In the lab, Al4C3 (R-3m) shows a density of 2.95 g/cm³ (hexagonal, 298 K).
Q: What does r2SCAN+rVV10 give for rhombohedral Al4C3?
A: The density is 3.00 g/cm³, the energy above competing phases is -228 meV/atom and the cohesive energy is 5.68 eV/atom.